crystal & space group & case & method & result \\
\hline
monoclinic HfO$_2$ & P2$_1$/c & Lu–Sr complex (Lu$_\text{Hf}$–Sr$_\text{Hf}$) & HSE06 & binding energy (positive if they attract) (Lu_Hf(-1) + Sr_Hf(-2) → Lu_Hf–Sr_Hf(-3)) -0.37 eV \\
quartz (SiO$_2$) & P3$_2$21 & P–P complex (P$_\text{Si}$–P$_\text{Si}$) & PBE0 & binding energy (positive if they attract) (P_Si(+1) + P_Si(+1) → P_Si–P_Si(+2)) -1.32 eV \\